Computed values

InAl4Sb5 (space group I-4m2) by hybrid DFT (HSE06) (remark: doubtful) → electron band mass 0.29 mₑ